Computed values

We ran SevenNet-0 (machine-learned potential) on NiPtF6 in R-3 (+1.5% biaxial strain parallel to (10-10)) (remark: without LO-TO splitting) and found that its highest-frequency Γ mode without LO–TO splitting is 579 1/cm. We ran SevenNet-l3i5 (machine-learned potential) on K2Pd3Se4 in Fmmm and found that its cell volume per atom is 27.5 Å3/atom.